{"formula": "Cs2NaCrF6", "sg": "Fm-3m", "xc": "revPBE0", "calculated maximum bandgap in the neighbourhood of the Fermi energy [eV]": 6.609, "calculated energy separation between the highest filled and lowest empty states [eV]": 6.609, "largest local spin magnetic moment μ_spin [Bohr magnetons]": 2.602}
{"formula": "AgZnGaTe3", "sg": "Cm, #8", "case": "(010) slab, film 6.5 angstroms in thickness", "xc": "HSE12", "EA [eV]": 3.7}
{"formula": "In6TeS3Se2", "sg": "Cm, #8", "case": "isolated sheet, 1L", "xc": "rev-vdW-DF2", "enthalpy of formation [eV/atom]": -0.4}
{"formula": "TiNb2Mn3", "sg": "P4/mmm, #123", "case": "(110) slab, film 4.2 angstroms in thickness", "xc": "PET-OMat-S (machine-learned potential)", "surface energy σ [J/m²]": 2.2}